r2SCAN run on CuAlTeSe (I212121) finished: average electron effective mass = 0.19 m_0
r2SCAN+rVV10 run on BaTb2Te4 (Pnma) finished: average electron effective mass = 0.43 m_0
r2SCAN run on In₃Ta₃O₆(BO₃)₂ (No. 189) finished: average electron effective mass = 0.71 m_0
r2SCAN+rVV10 run on Li2TlSbBr6 (R-3) finished: average electron effective mass = 0.79 m_0
r2SCAN+rVV10 run on Ba₄SbAsO (No. 63) finished: average electron effective mass = 0.28 m_0
r2SCAN run on BaV₂O₄(SeO₃)₂·H₂O (No. 14) finished: average electron effective mass = 1.80 m_0
r2SCAN run on K2Be3SiAs4 (C222) finished: average electron effective mass = 0.53 m_0
r2SCAN+rVV10 run on Ca₄Sb₂Te (No. 122) finished: average electron effective mass = 1.40 m_0